Compound & Space group & System & Functional & Electronic density of states near the Fermi level (within about 0.4 eV) [states/eV per atom] \\
\hline
Ni4Mg3In5 & No. 215 & on the lattice of Pt4Mg3In5 & r²SCAN+rVV10 & 0.557 \\